Simulation summary

Crystal; Space group; Case; Functional; Rigidity modulus [GPa]; Tensile modulus [GPa]
N2SrTi; P4/nmm, No. 129; -; DFT-r2SCAN; 56; 148
Sc2Sn3TeO12; Cmmm; -; DFT-r2SCAN; 96; 248
NiGa2; Fm-3m; -; DFT-PBEsol; 42; 112
BeN3OPSi; P21/m, No. 11; -; DFT-r2SCAN; 123; 312
Cu2O11Ta4; C2/c, No. 15; ISPIN = 1; r2SCAN+U; 61.3; 167
InPRh2; Pmmn, No. 59; -; DFT-r2SCAN; 67; 177
CsLaNi8P8Sr2; P4mm, No. 99; -; DFT-r2SCAN; 39; 100
Ga3Mo4SSe10; P3, No. 143; -; r2SCAN+rVV10; 19; 49
K2O7V2Zn; P42/mnm, No. 136; -; r2SCAN+U; 18; 47
HSbSrZn; R-3m, No. 166; -; DFT-r2SCAN; 16; 42
Ca3F4P2; Pmm2, No. 25; -; DFT-r2SCAN; 34; 88
AlO6SbTi; P42nm, No. 102; -; DFT-r2SCAN; 128; 322